First-principles data

GaAu<sub>5</sub>Ca<sub>6</sub> (No. 71)
functional: r²SCAN
spectral width of the hyperbolic regime: 0.00 eV
average interband dielectric loss factor ε″ over the 800–2500 nm band: 26

GaCu<sub>2</sub>YSi (No. 107)
functional: r²SCAN
spectral width of the hyperbolic regime: 0.00 eV
average interband dielectric loss factor ε″ over the 800–2500 nm band: 18